bare Mo(110), reaction Mo(CO)6 → Mo(CO)5* + CO* at a full inhibitor layer of HCOOH (bound by HCOOH → CHO2* + ½ H2; 7.2 per nm²), less one molecule per cell,, 1.54 nm² cell by optB88-vdW//r2SCAN+rVV10 (remark: not checked against measurements; the inhibitors move aside, over an unknown barrier; the top may be a constrained point on the way into the layer) → transition-state energy (relative to the separated reactants) 1.07 eV, shift of the transition-state energy by the inhibitor (inhibited less uninhibited surface, each at its best site) 5.39 eV
amorphous multicomponent oxide with In, Ga and Zn cations in a mole ratio of 5:1:6, O atom (neighbours Ga at 1.88 Å (which has 5 O), Zn at 2.00 Å (4 O), In at 2.12 Å (6 O); 2.57 Å from the defect) at an O vacancy holding two H (charge +1; as two H on metals; the missing O was bonded to 4 Zn; nearest metals Zn at 1.8 Å, Zn at 1.9 Å, Zn at 1.9 Å, Zn at 2.1 Å and Ga at 3.5 Å) by HSE06 on r2SCAN geometries (remark: a learned potential made the glass; the structure isn't a minimum in HSE06; this form is never the stable one in HSE06) → isotropic ¹⁷O hyperfine coupling -12.9 MHz, principal ¹⁷O hyperfine value (smallest in size) -2.1 MHz, principal ¹⁷O hyperfine value (middle in size) -2.2 MHz, principal ¹⁷O hyperfine value (largest in size) -34.3 MHz
gas-phase dissociative ionization e⁻ + Ru(EtCp)Me → RuMe⁺ + EtCp + 2 e⁻ by B2GP-PLYP-D3(BJ)//ωB97X-D3(BJ) (remark: not checked against measurements; a ground state's spin is unsure) → thermochemical threshold energy at 0 K 11.69 eV
[VOF2(HF)2(H2O)]⁺ in aqueous solution, singlet state, distorted octahedral geometry by ωB97M-V/SMD//B3LYP-D4 with no outer waters → HOMO energy -13.799 eV, LUMO energy (may be a diffuse state) -2.323 eV, continuum solvation energy -354.0 kJ/mol, dipole moment (about the center of mass) 11.91 D